Simulation summary

| formula | symmetry | system | functional | average outward breathing displacement of the defect's nearest neighbours [Å] | maximum host-atom displacement [Å] |
|---|---|---|---|---|---|
| In4Al2P3As3 | R3, no. 146 | neutral phosphorus vacancy defect, 24-atom host supercell | r²SCAN | -0.105 | 0.721 |